Within r²SCAN+rVV10, Cd4Te3Se in Pmm2, orthorhombic is found to have a K0 of 45 GPa.

Within r²SCAN+U, LiInMo3O8 in P3m1, trigonal is found to have an atomic volume of 11.0 Å³/atom.

Within r²SCAN+U+rVV10, MnGa2Br4Cl4 in C2/m, monoclinic is found to have a formation enthalpy of -1.20 eV/atom.

DyRhGe2 in Immm, orthorhombic was studied in r2SCAN meta-GGA, where its 5d orbital population per Dy atom (occupied states) equals 2.1, its barycentre of the filled part of the Dy 5d band referenced to the Fermi energy equals -2.76 eV, its 4d orbital population per Rh atom (occupied states) equals 8.4, its barycentre of the filled part of the Rh 4d band referenced to the Fermi energy equals -2.95 eV, its 4s orbital population per Ge atom (occupied states) equals 1.4 and its barycentre of the filled part of the Ge 4s band referenced to the Fermi energy equals -8.90 eV.

Within r²SCAN+SOC, KCuBr2 in Cmcm, orthorhombic is found to have a spin splitting of the valence band of 0.00 meV, a valence-band spin-splitting coefficient α of 0.00 eV Å, a conduction-band spin splitting of 0.00 meV and a k-linear conduction-band spin-splitting coefficient of 0.00 eV Å.

Within r2SCAN meta-GGA, RhCu2Sn4 in R-3m is found to have a Rh-site Vzz of -4.20 ×10²¹ V/m², an EFG asymmetry parameter η at the Rh site of 0.00, a Cu-site Vzz of -2.79 ×10²¹ V/m², an EFG asymmetry parameter η at the Cu site of 0.00, a size of the Cu NMR quadrupolar coupling CQ of 14.8 MHz and a position of the highest-frequency peak in the copper NQR spectrum of 7.42 MHz.

Within r²SCAN+rVV10 shifted to the HSE06 gap, Sr2Sb2S5 in Ima2, orthorhombic is found to have a theoretical onset energy in excess of the band gap Eg of 0.20 eV, an optical absorption edge at 10 μm⁻¹ (direct transitions only) of 2.11 eV, an absorption coefficient at 589 nm from direct transitions of 9.8 per μm and a η_max of an ideal 0.5 μm thick solar cell (direct transitions only) of 27.1 %.

Pr2USe5 in Pnma, orthorhombic was studied in r²SCAN+rVV10, where its electron DOS mass mde equals 1.1 m₀, its effective conduction band density of states (300 K) equals 3e+19 cm^-3, its spacing of the two lowest conduction bands in the spin channel of the CBM equals 0.28 eV, its effective mass of holes equals 1.9 m₀, its hole DOS effective mass equals 2.8 m₀ and its effective density of states at the valence band edge at 300 K equals 1.1e+20 cm^-3.

IrZnGe2 in Cmcm was studied in r2SCAN meta-GGA, where its K0 equals 143 GPa.

Within r2SCAN meta-GGA, BaCaMg2 in P4/mmm, tetragonal is found to have a volume-normalized absorption cross section of a small nanosphere in water (400–700 nm) of 32 μm²/μm³ and a volume-normalized absorption cross section of a small nanosphere in water (700–1350 nm) of 9.3 μm²/μm³.

Within r2SCAN meta-GGA, Rh2ZnGa in Pmma, orthorhombic is found to have an atomic volume of 13.4 Å³/atom.

Y2Pt6B in R-3m was studied in r2SCAN meta-GGA, where its G equals 45.0 GPa, its modulus of elasticity in tension equals 125 GPa, its negative ratio of transverse to axial strain equals 0.39, its mass density equals 15.3 g/cc, its B equals 189 GPa and its AU equals 1.8.

Within r2SCAN meta-GGA, BaMg5As4 in P-3m1 is found to have an in-plane (ab) electron effective mass of 0.34 m₀ and an effective electron mass in the c direction of 2.6 m₀.

Sc2PdSi in Amm2 was studied in r2SCAN meta-GGA, where its Pd-site Vzz equals 10.4 ×10²¹ V/m², its EFG asymmetry parameter η at the Pd site equals 0.08, its size of the Pd NMR quadrupolar coupling CQ equals 166 MHz, its position of the highest-frequency peak in the palladium NQR spectrum equals 49.7 MHz, its Si-site Vzz equals 2.56 ×10²¹ V/m² and its EFG asymmetry parameter η at the Si site equals 0.08.

Within r2SCAN meta-GGA, Rh2PdInB in P4/mmm, tetragonal is found to have a plasma frequency of 2.05 eV, a square root of the mean-square Fermi velocity of 4.89 ×10⁵ m/s, a ρ·λ of 58.8 ×10⁻¹⁶ Ω m², a lowest plasma frequency ωp of 2.01 eV, a maximum plasma frequency of 2.06 eV and a ρλ along the most favorable axis of 57.8 ×10⁻¹⁶ Ω m².

Within r²SCAN+rVV10, Cs4Cl3F in Cmmm, orthorhombic is found to have a Cs–F nearest-neighbor distance of 3.07 angstrom and a Cs–Cl nearest-neighbor distance of 3.35 angstrom.